Simulation summary

HSE06+D3(BJ)//r2SCAN+rVV10 gives one adsorbed Ir atom on the bare (110) surface of InAs (remark: the same calculation in r2SCAN+rVV10 missed its lab check on metal adatoms; the adatom is metastable, as it's lower once it enters or rearranges the surface; it lies within the top layers, so is no ordinary adatom) an adsorption energy from the free atom (negative if bound) of -4.641 eV.
r2SCAN+rVV10 gives a single Ru adatom on Ru(0001) with 25% of the surface-layer atoms replaced by Ni (remark: this method missed its lab check on metal adatoms; the added element's arrangement is assumed) an adsorption energy from the free atom (negative if bound) of -5.399 eV.